Simulation summary

formula  space group  theory  result  lab value
K$_{3}$PO$_{3}$S  R3c  HSE06 hybrid DFT  computed bandgap 5.09 eV  -
LiBa$_{3}$Mo$_{2}$O$_{9}$  P$\bar{3}$m1  r²SCAN+U  E$_{form}$ -2.67 eV atom⁻¹  -
Cs2Pm2PaSe6  C2/m  r²SCAN+rVV10  mean atomic volume 36.1 Å³/atom  -
Ca$_{3}$Pd$_{3}$Ga$_{2}$  Cmcm  r2SCAN meta-GGA  plasma frequency ω$_{p}$ 3.49 eV; root-mean-square Fermi velocity 4.25 ×10⁵ m/s; ρλ 19.5 ×10⁻¹⁶ Ω m²; ħω_p,min 2.12 eV; largest intraband plasma frequency 4.04 eV; resistivity–mean free path product along the best axis 15.1 ×10⁻¹⁶ Ω m²  -
BaAg2SnSe2S2  C2  HSE06 hybrid DFT  computed bandgap 1.13 eV  -
CuZnFe$_{4}$O$_{8}$  R3m  r²SCAN+U  d ln μ/d ln V of the magnetic moment μ 0.08; bulk modulus 188 GPa  -
NiBi2  C2/m  r2SCAN meta-GGA  bare conduction-electron plasma energy E$_{p}$ 4.17 eV; minimum unscreened ħω_p over polarizations 3.46 eV; lowest plasmon excitation energy 16.10 eV; Q$_{LSP}$ (−ε′/ε″) at 633 nm 0.07; solar absorptance at zero transmittance 39 %; luminous transmittance of a 10 nm thick film 17 %  -
Nb$_{10}$Ga$_{6}$N  P$\bar{3}$1m  r2SCAN meta-GGA  E$_{form}$ -0.57 eV atom⁻¹  -
Mg$_{5}$Zn  Cm  r2SCAN meta-GGA  electron occupation of the 3d subshell per zinc atom 10; band center ε_3d − E$_{F}$ of occupied Zn states -7.52 eV  -
Sc$_{2}$CrB$_{6}$  Pbam  r2SCAN meta-GGA  largest local spin moment inside an integration sphere 1.59 Bohr magnetons; ΔE (lowest non-altermagnetic order minus lowest altermagnetic order) -36 meV per magnetic atom  -
Ti$_{4}$MoN$_{4}$  I4/m  r2SCAN meta-GGA  D(E$_{F}$) 0.29 per eV per atom  -
olivine-type Mn$_{2}$SiS$_{4}$  Pnma  r2SCAN meta-GGA  modulus of rigidity (G) 31.3 GPa; E-modulus 80.3 GPa; Poisson ratio (ν) 0.28; density 3.21 g/cc; bulk modulus 60.5 GPa; universal anisotropy factor A$_{U}$ 0.27  Mn2SiS4 (phase not stated): density = 3.157 g/cm³ (single crystal, orthorhombic, X-ray density)
CaY$_{3}$Ru$_{2}$  P4/mmm  r2SCAN meta-GGA  D(E$_{F}$) 0.59 per eV per atom  -
kuksite (Pb$_{3}$Zn$_{3}$(TeO$_{6}$)(PO$_{4}$)$_{2}$)  -  r2SCAN meta-GGA  electric field gradient (EFG) V$_{zz}$ at phosphorus nuclei -1.69 ×10²¹ V/m²; EFG asymmetry parameter η at the P site 0.00; electric field gradient (EFG) V$_{zz}$ at tellurium nuclei 0.171 ×10²¹ V/m²; EFG asymmetry parameter η at the Te site 0.00  -
CoS  P4/m  r2SCAN meta-GGA  VB1–VB2 splitting in the spin channel of the VBM 0.00 eV  -
Zr$_{5}$Ga$_{3}$S  P6$_{3}$/mcm  r2SCAN meta-GGA  electron occupation of the 4d subshell per zirconium atom 3.0; band center ε_4d − E$_{F}$ of occupied Zr states -1.93 eV; electron occupation of the 4s subshell per gallium atom 1.2; band center ε_4s − E$_{F}$ of occupied Ga states -6.35 eV; electron occupation of the 4p subshell per gallium atom 2.4; band center ε_4p − E$_{F}$ of occupied Ga states -1.86 eV  -